{"compound": "GeN4Si2", "space_group": "P21/m", "system": "neutral N-site vacancy (V_N) (site 4 of 4), 28-atom supercell, elemental reference states", "method": "DFT-PBEsol", "remark": "doubtful: it includes the strain energy of another functional's geometry", "E_f [eV]": 5.35}
{"compound": "Mo2Ni3P", "space_group": "P63/mmc", "system": "(10-10) surface, thickness t = 12.2 Å", "method": "DFT (LDA)", "electron work function [eV]": 5.04}
{"compound": "ZnAl3C3", "space_group": "R3m", "system": "(11-20) surface, 5.1 Å film", "method": "DFT-r2SCAN", "electron work function [eV]": 4.20}
{"compound": "C49 HfSi2", "system": "(001) surface, thickness t = 5.5 Å", "method": "DFT-PBEsol", "surface energy per unit area [J/m2]": 1.86}
{"compound": "MnP-type GePt", "space_group": "Pnma", "system": "(001) surface, thickness t = 9.3 Å", "method": "DFT-PBE", "average nearest-neighbor distance [Å]": 2.508, "z_max − z_min of the slab's atomic positions [Å]": 8.449, "closest atom–atom distance [Å]": 2.470}
{"compound": "AlB2-type B2Ti", "space_group": "P6/mmm", "method": "DFT-PBEsol", "lattice parameter a [Å]": 3.019, "unit-cell parameter c [Å]": 3.189, "D_calc [g/cm^3]": 4.584, "average nearest-neighbor distance [Å]": 1.949, "mean Ti–neighbor distance (12 nearest neighbors) [Å]": 2.362, "experimental value": "a = 3.03 Å, density 4.5 g/cm³ (whisker)"}
{"compound": "BaSrTe6Ti2", "space_group": "P-6m2", "method": "LAK", "remark": "doubtful: it includes the strain energy of another functional's geometry", "formation energy per atom [eV atom⁻¹]": -1.01}
{"compound": "BiSb3Se3Te3", "space_group": "Pm", "method": "PBE+D3(BJ)", "formation energy per atom [eV atom⁻¹]": -0.21}
{"compound": "HfNBr", "space_group": "Pmmn", "system": "sheet, 1 layer", "method": "DFT-PBE", "computed band-gap energy [eV]": 2.13}
{"compound": "C15 CaAl2", "space_group": "Fd-3m", "system": "Zr substituting for Ca, 25% Zr", "method": "DFT-r2SCAN", "lattice parameter a [Å]": 7.833, "mean distance between the dopant and its 16 nearest neighbours [Å]": 3.243, "volume change per atom [%]": -5.443}
{"compound": "hexagonal WC", "space_group": "P-6m2", "method": "DFT-PBEsol", "electronic DOS in a window of about ±0.4 eV centered on the Fermi energy [states/eV per atom]": 0.154}
{"compound": "MoS2Te2W", "space_group": "P-6m2", "system": "substitutional Bi on the W site (Bi_W), site fraction 1/4", "method": "r2SCAN+rVV10", "computed energy gap between occupied and unoccupied states [eV]": 0.000}
{"compound": "GeO8SiSn2", "space_group": "Pmmm", "method": "MACE-MPA-0 (machine-learned potential)", "cell volume per atom [A^3/atom]": 10.8}
{"compound": "CoPI", "space_group": "Pca21", "system": "sheet, 1 layer", "method": "rev-vdW-DF2", "remark": "doubtful: the cells may differ in a second way, such as a distortion that only some of them made, so their differences needn't come from the stated change", "cleavage energy [J/m2]": -0.02}
{"compound": "Al2C3Zr5", "space_group": "C2/m", "system": "neutral C-site vacancy (V_C) (site 1 of 2), 30-atom supercell, elemental reference states", "method": "r2SCAN+D3(BJ)-ATM", "remark": "doubtful: it includes the strain energy of another functional's geometry", "E_f [eV]": 2.97}
{"compound": "BCT-OZn", "method": "HSE06@PBE", "computed largest eigenvalue gap in the neighborhood of the Fermi level [eV]": 2.592, "computed energy gap between occupied and unoccupied states [eV]": 2.592, "experimental value": "OZn (hexagonal, P63mc): band gap 3.35 eV"}
{"compound": "Pt3Se4Te2", "space_group": "P-3m1", "system": "neutral Te interstitial, 36-atom cell, from the pure elements", "method": "PBE+D3(BJ)", "E_f [eV]": 3.22}
{"compound": "Al2InP3", "space_group": "P3m1", "system": "(11-20) surface, thickness t = 6.0 Å", "method": "DFT-PBE", "average nearest-neighbor distance [Å]": 2.388, "z_max − z_min of the slab's atomic positions [Å]": 4.700, "closest atom–atom distance [Å]": 2.332}
{"compound": "CaO6V2", "space_group": "C2/m", "system": "(010) surface, thickness t = 7.3 Å", "method": "HSEsol", "E_vac − E_CBM [eV]": 4.01}
{"compound": "CuAu-ordered AlAs2In", "space_group": "P-4m2", "system": "neutral As-site vacancy (V_As), 32 atoms/cell", "method": "DFT-PBE", "remark": "doubtful", "net spin magnetic moment per cell [Bohr magnetons]": 0.313, "highest spin magnetic moment among all atomic sites [Bohr magnetons]": 0.014}
{"compound": "In4AlGaP4As2", "space_group": "P2", "system": "Sn substituting for As, 1 in 4", "method": "DFT-PBEsol", "lattice parameter a [Å]": 5.774, "unit cell dimension b [Å]": 5.777, "unit-cell parameter c [Å]": 9.385, "mean distance between the dopant and its 4 nearest neighbours [Å]": 2.727, "volume change per atom [%]": 1.747}
{"compound": "InGa3N4", "space_group": "P3m1", "system": "Si substituting for Ga (site 1 of 3), 1 in 12", "method": "DFT-PBEsol", "lattice parameter a [Å]": 3.245, "unit-cell parameter c [Å]": 10.76, "mean distance between the dopant and its 4 nearest neighbours [Å]": 1.807, "volume change per atom [%]": -0.732}
{"compound": "PdPtS4", "space_group": "P2/m", "method": "rev-vdW-DF2", "cell volume per atom [A^3/atom]": 17.6}
{"compound": "Ga2InP3", "space_group": "Imm2", "system": "(010) surface, thickness t = 17.7 Å", "method": "HSE06@PBE", "E_vac − E_CBM [eV]": 4.19}
{"compound": "NbO4V", "space_group": "I-4m2", "method": "DFT-PBE", "electronic DOS in a window of about ±0.2 eV centered on the Fermi energy [states/eV per atom]": 0.560, "spin polarization near EF [%]": 89.70, "highest spin magnetic moment among all atomic sites [Bohr magnetons]": 1.357}
{"compound": "AlN2Sc", "space_group": "P3m1", "system": "substitutional C on the N site (C_N) (next to 1 Al and 3 Sc), site fraction 1/18", "method": "DFT-r2SCAN", "computed largest eigenvalue gap in the neighborhood of the Fermi level [eV]": 2.770, "computed energy gap between occupied and unoccupied states [eV]": 0.000}
{"compound": "AlCu3In2O6", "space_group": "C2/m", "system": "neutral O-site vacancy (V_O) (next to 1 Al and 1 Cu), 36-atom supercell, elemental reference states", "method": "MACE-MPA-0 (machine-learned potential)", "E_f [eV]": 4.41}
{"compound": "CSi3", "space_group": "P3m1", "system": "neutral Si-site vacancy (V_Si) (next to 3 C), 36 atoms/cell", "method": "GFN1-xTB (tight binding)", "electronic DOS in a window of about ±0.4 eV centered on the Fermi energy [states/eV per atom]": 0.256}
{"compound": "delta-HfN", "system": "substitutional Nb on the Hf site (Nb_Hf), site fraction 1/27", "method": "DFT-PBEsol", "electronic DOS in a window of about ±0.4 eV centered on the Fermi energy [states/eV per atom]": 0.298}
{"compound": "CuPtSn2", "space_group": "P-3m1", "system": "(11-20) surface, thickness t = 8.2 Å", "method": "DFT-PBEsol", "electronic DOS in a window of about ±0.2 eV centered on the Fermi energy [states/eV per atom]": 0.541}
{"compound": "Be2CdHgS4", "space_group": "P3m1", "system": "(11-20) surface, thickness t = 9.3 Å", "method": "r2SCAN+SOC", "remark": "doubtful: it includes the strain energy of another functional's geometry", "surface energy per unit area [J/m2]": 0.07}
{"compound": "CrB-type BaPb", "method": "AM05", "electronic DOS in a window of about ±0.2 eV centered on the Fermi energy [states/eV per atom]": 0.370}